DFT results

When Pt3Se4S4 [R3] is calculated with LDA, the theoretical band gap is 0.00 eV. We ran HSE06 on SrAgRhH₆ [F4̄3m] (fixed CaAgRhH₆ cell) and found that its theoretical band gap is 3.47 eV.